{"formula": "VYBa2O6", "sg": "Fm-3m", "case": "at 300 K", "xc": "r2SCAN", "lattice thermal conductivity [W/(m K)]": 4.2, "isotopically pure lattice thermal conductivity [W/(m K)]": 4.2, "lattice thermal conductivity in 100 nm grains [W/(m K)]": 3.5, "lattice thermal diffusivity [mm²/s]": 1.7, "isochoric heat capacity [MJ/(m³ K)]": 2.45, "heat capacity weighted anharmonic linewidth percent of frequency": 4.3}
{"formula": "Al2O3 (alumina)", "sg": "Pbca", "case": "at 600 K", "xc": "r2SCAN", "lattice thermal conductivity [W/(m K)]": 9.4, "isotopically pure lattice thermal conductivity [W/(m K)]": 9.4, "lattice thermal conductivity in 100 nm grains [W/(m K)]": 7.8, "lattice thermal diffusivity [mm²/s]": 2.2, "isochoric heat capacity [MJ/(m³ K)]": 4.34, "heat capacity weighted anharmonic linewidth percent of frequency": 2.0}
{"formula": "Sr10MgRu4O20", "sg": "I4/m", "case": "at 600 K", "xc": "r2SCAN", "lattice thermal conductivity [W/(m K)]": 2.2, "isotopically pure lattice thermal conductivity [W/(m K)]": 2.2, "lattice thermal conductivity in 100 nm grains [W/(m K)]": 1.9, "lattice thermal diffusivity [mm²/s]": 0.78, "isochoric heat capacity [MJ/(m³ K)]": 2.86, "heat capacity weighted anharmonic linewidth percent of frequency": 5.8}
{"formula": "Mn3Mg8O11", "sg": "R-3m", "case": "at 600 K", "xc": "r²SCAN+U", "lattice thermal conductivity (a) [W/(m K)]": 6.8, "lattice thermal conductivity (b) [W/(m K)]": 6.8, "lattice thermal conductivity (c) [W/(m K)]": 4.5}